First-principles data

compound, symmetry, case, functional, result
MgCo10Zn4Si5, I4/m, -, r²SCAN, maximum local magnetic moment 0.64 μ_B; μ0M 0.00 T; absolute spin polarisation at the Fermi level 0.00 %
Cs5Na24, I-43m, -, r²SCAN, formation energy per atom 0.0 eV per atom
tetragonal Ba2Sr2Cu2MgScO5TeSeF, P4/nmm, -, HSE06+D3, calculated bandgap 2.7 eV
rhombohedral Lu2CuAl3, R-3m, (10-11) face, r²SCAN, γ_surf 1.5 J/m²